Calculated properties

Formula & Symmetry & Method & Result \\
\hline
Sn$_2$Pd$_3$Ag$_2$ & No. 160 & HSE & near-Fermi-level density of states (DOS, window half-width ≈ 0.2 eV) 0.258 states/eV per atom \\
ScPt2Zn & I4/mmm & r2SCAN+SOC & near-Fermi-level density of states (DOS, window half-width ≈ 0.2 eV) 0.294 states/eV per atom; average Fermi velocity 7.153 10⁵ m/s \\
Zr3Bi & P63/mmc & GGA-PBEsol & near-Fermi-level density of states (DOS, window half-width ≈ 0.2 eV) 1.195 states/eV per atom \\
W$_2$Ta$_5$ & No. 166 & vdW-DF2 & near-Fermi-level density of states (DOS, window half-width ≈ 0.2 eV) 1.075 states/eV per atom \\